First-principles data

Within PBE, a nanosheet of WSSe (space group P-3m1, no. 164) (layer count 3) (remark: doubtful) is found to have a CBM depth below vacuum of 4.30 eV. In the lab, Mg (phase not stated) shows a density of 1.74 g/cm³ (hexagonal). Within PBE, Mg (space group R-3m, no. 166) is found to have a lattice parameter a of 3.184 angstrom, a c of 23.50 angstrom, a density ρ of 1.761 g/cm^3, an average nearest-neighbor distance of 3.184 angstrom and a shortest interatomic distance d_min of 3.184 angstrom. Within PBE+D3(BJ), vanadium incorporated on the tantalum sublattice in TaWS2Se2 (space group P3m1, no. 156) (site fraction 1/4) is found to have a lattice parameter a of 3.274 angstrom, a c of 12.35 angstrom, a mean distance between the dopant and its 6 nearest neighbours of 2.455 angstrom and a volumetric strain based on volume per atom of -1.191 %. A neutral Cl vacancy in a sheet of CoCl2 (36-atom cell) was studied in PBE, where its total spin magnetic moment of the cell equals 35 Bohr magnetons and its max. atomic spin moment ms equals 2.483 Bohr magnetons. A neutral native oxygen interstitial (O_{i}) in CdO (space group P42/mnm, no. 136) (in the oxygen-rich limit, using a cell of 32 atoms) was studied in r2SCAN, where its energy of formation equals 0.94 eV. Within PBE, Zn5S3Se2 (space group R3m, no. 160) is found to have a volume of 21.4 Å³/atom. Within rev-vdW-DF2, a nanosheet of SnPtSe4 (space group P2/c, no. 13) (1L) is found to have a CBM depth below vacuum of 4.73 eV. The (11-20) surface plane of PbCdSSe (space group R3m, no. 160) (4.1 Å thick film) was studied in HSE03, where its CBM depth below vacuum equals 3.04 eV. Within SevenNet-0 (machine-learned potential), the (100) surface plane of RuCuAl4 (space group P4/nmm, no. 129) (10.3 Å thick film) is found to have a γ_surf of 1.11 J/m2. Cs2Cd2I5Br (space group I4/mmm, no. 139) was studied in r2SCAN, where its volume equals 41.3 Å³/atom. Within r2SCAN, the (11-20) surface plane of BAlAsSb (space group R3m, no. 160) (3.9 Å thick film) (remark: doubtful: it includes the strain energy of another functional's geometry) is found to have a γ_surf of 0.68 J/m2. Within HSE06@PBE, AlTaO4 (space group C2/m, no. 12) is found to have a computed max. energy gap near EF of 6.037 eV and a computed energy of the lowest unoccupied state relative to the highest occupied state of 6.037 eV. Within PBEsol, a neutral missing germanium atom (V_{Ge}) in GeSiN2O (space group Cm, no. 8) (30-atom cell, chemical potentials of the pure elements) is found to have an energy of formation of 10.22 eV. Within PBEsol, Ba2ZnTeO6 (space group Fm-3m) is found to have a lattice parameter a of 8.115 angstrom, a density ρ of 7.005 g/cm^3, an average nearest-neighbor distance of 2.144 angstrom and an average distance from Ba to its 12 nearest neighbors of 2.870 angstrom. The (001) surface plane of Ta2NbC3 (space group Immm, no. 71) (9.5 Å thick film) was studied in PBEsol, where its γ_surf equals 3.80 J/m2. Cd4Te3Se (space group P-43m, no. 215) was studied in LAK, where its volume equals 35.7 Å³/atom. Within r²SCAN+D3(BJ), Cd substituting for Ag in AgNO2 (space group Imm2) (1 in 8) is found to have a lattice parameter a of 3.206 angstrom, a b of 6.156 angstrom, a c of 5.144 angstrom, a mean distance between the dopant and its 3 nearest neighbours of 2.384 angstrom and a volumetric strain based on volume per atom of -1.784 %. The (010) surface plane of GeSc2Se2Te2 (space group Imm2, no. 44) (8.7 Å thick film) was studied in PBE, where its valence band maximum below the vacuum level equals 4.85 eV. A neutral missing tantalum atom (V_{Ta}) in ZrTaC2 (space group R-3m, no. 166) (28-atom cell, chemical potentials of the pure elements) was studied in PBEsol, where its energy of formation equals 6.89 eV. Within vdW-DF-C09, a nanosheet of ScNbS2Se2 (space group C2/m, no. 12) (1L) (remark: doubtful: it includes the strain energy of another functional's geometry) is found to have an enthalpy of formation of -1.26 eV atom⁻¹. CuGaS2 (space group Pmn21, no. 31) was studied in r²SCAN+D3(BJ)-ATM, where its enthalpy of formation equals -0.69 eV atom⁻¹. In experiments on bulk InP (zincblende, F-43m), the band gap is 1.34 eV (300 K, direct). The (110) surface plane of zincblende InP (space group F-43m, no. 216) (8.4 Å thick film) was studied in PBE0@PBE, where its computed E_gap equals 2.50 eV. Within PBEsol, a (010) film of CoPtSi2 (about 12 Å thick (on the ordered crystal's own axes), with Pd for the outermost Pt) is found to have a computed E_gap of 0.00 eV. The (110) surface plane of cubic AlP (11.7 Å thick film) was studied in HSE06@PBE, where its valence band maximum below the vacuum level equals 6.20 eV.